1. am-InGaZnO$_4$, 11 O atoms (those within 4 Å of the defect) at an O vacancy (charge +2; the missing O was bonded to 3 In and 1 Zn; nearest metals In at 2.2 Å, Zn at 2.3 Å, In at 2.4 Å, In at 2.6 Å and Ga at 3.1 Å): r2SCAN (remark: not checked against measurements; a learned potential made the glass; without the cell's charged background, about 0.2 eV higher per unit of positive charge) average defect-induced change in the initial-state O 1s binding energy of the same atoms 0.44 eV